Computed values

At the r²SCAN+rVV10 level, Sc5Y2N7 (scandium yttrium nitride) (C2/m) (remark: doubtful: it includes the strain energy of another functional's geometry) shows a formation energy of -2.2 eV/atom. According to PBE, NbWCO (Pmma) (remark: doubtful: it includes the strain energy of another functional's geometry) has a formation energy of -0.6 eV/atom. At the WC level, Zn4TeSe2S (P-42m) (remark: doubtful: it includes the strain energy of another functional's geometry) shows a formation energy of -0.6 eV/atom. At the LDA level, KLaNb2O6 (potassium lanthanum niobium oxide) (P4/mmm) (remark: doubtful: it includes the strain energy of another functional's geometry) shows a formation energy of -3.1 eV/atom. According to PBE, BaSrHfSnO6 (P4/nmm) (remark: doubtful: it includes the strain energy of another functional's geometry) has a formation energy of -2.7 eV/atom. According to PET-OMat-S (machine-learned potential), Sn2Ge5Si5 (P3m1) has a formation energy of 0.1 eV/atom. At the PBE level, Pr4Fe3B6 (praseodymium iron boride) (R-3m) shows a formation energy of -0.3 eV/atom. At the SCAN level, Al2PSb (R-3m) (remark: doubtful: it includes the strain energy of another functional's geometry) shows a formation energy of -0.2 eV/atom. According to PBEsol, K4InTaCl12 (potassium indium tantalum chloride) (R-3m) has a formation energy of -1.6 eV/atom. In the lab, InTe (I4/mcm) shows a formation enthalpy of -17.2 kcal/mol, or -0.373 eV/atom (298 K). At the r²SCAN+SOC level, indium monotelluride (I4/mcm) shows a formation energy of -0.4 eV/atom. According to PET-MAD-S 1.6 (machine-learned potential), SnHf2MoS8 (tin hafnium molybdenum sulfide) (P3m1) (remark: doubtful: it includes the strain energy of another functional's geometry) has a formation energy of -1.2 eV/atom. At the PBEsol level, ZrTa2N3 (zirconium tantalum nitride) (P-3m1) shows a formation energy of -1.4 eV/atom. At the PBE level, Ni2Ge3 (nickel germanide) (P-3m1) shows a formation energy of -0.1 eV/atom. According to MACE-MPA-0 (machine-learned potential), Sr2SbNbO6 (Pmm2) (remark: doubtful: it relaxed to a cell whose proportions differ from the given one's by over 8%) has a formation energy of -2.5 eV/atom. According to PBE, Pb2ZnS2Te (I4mm) has a formation energy of -0.3 eV/atom. According to PET-OMAD-S (machine-learned potential), pyrite-type SiP2 (Pa-3) has a formation energy of -0.2 eV/atom. As measured, AuIn (phase not stated) has a formation enthalpy of -10.8 kcal/mol (298.15 K). At the PBE level, AuIn intermetallic (R-3m) (remark: doubtful: it includes the strain energy of another functional's geometry) shows a formation energy of -0.1 eV/atom. According to LDA, Sc2InAlN4 (scandium indium aluminum nitride) (P2/m) (remark: doubtful: it includes the strain energy of another functional's geometry) has a formation energy of -1.5 eV/atom. According to LDA, V4ZrN5 (vanadium zirconium nitride) (R-3m) (remark: doubtful: it includes the strain energy of another functional's geometry) has a formation energy of -1.5 eV/atom. According to LDA, Sc2InGaO6 (scandium indium gallium oxide) (R-3) (ordered, space group R-3, 100% unlike pairs) has a formation energy of -2.9 eV/atom. According to PBE+D3(BJ), Ga3LuO6 (gallium lutetium oxide) (Cm) (remark: doubtful: it includes the strain energy of another functional's geometry) has a formation energy of -2.2 eV/atom. According to optB88-vdW, SnHfS4 (tin hafnium sulfide) (P3m1) (remark: doubtful: it includes the strain energy of another functional's geometry) has a formation energy of -1.1 eV/atom. When WS2 (C7, P63/mmc) is measured, the formation enthalpy is -259.4 kJ/mol (298.15 K). According to LDA, tungsten disulfide (P42/mnm) has a formation energy of -0.7 eV/atom. At the PBE level, Ca2SbPO6 (Fm-3m) shows a formation energy of -2.0 eV/atom. At the r²SCAN+rVV10 level, NbW3S3Se5 (Cm) (remark: doubtful: it includes the strain energy of another functional's geometry) shows a formation energy of -0.8 eV/atom. At the PBE level, CaCu3Ru4O12 (Im-3) shows a formation energy of -1.1 eV/atom. At the PBE level, W2MoO9 (tungsten molybdenum oxide) (Cmmm) shows a formation energy of -2.1 eV/atom. According to r²SCAN+SOC, Ge3C (Cm) (remark: doubtful: it includes the strain energy of another functional's geometry) has a formation energy of 0.5 eV/atom. At the r2SCAN level, Sn2Si4C5Ge (Pm) shows a formation energy of 0.2 eV/atom. According to MACE-MPA-0 (machine-learned potential), Co2NCl (P3m1) (remark: doubtful: it relaxed to a cell whose proportions differ from the given one's by over 8%) has a formation energy of 0.0 eV/atom. At the PBE level, Mo2Nb3N5 (molybdenum niobium nitride) (R-3m) shows a formation energy of -0.6 eV/atom. According to RPBE, Sr2RuSnO6 (C2/m) (remark: doubtful: it includes the strain energy of another functional's geometry) has a formation energy of -1.8 eV/atom.